Within HSE06, the (001) monoclinic Ba3NF3 surface in P21/m (top layer Ba, then F, from the bulk band edges) is found to have an ionisation energy of 3.01 eV.

the (010) triclinic Tb2CuGe4O12 surface in P-1 (top layer O, then Ge, O and O, from the bulk band edges) was studied in r2SCAN (remark: 4f levels left out), where its ionisation energy equals 7.59 eV.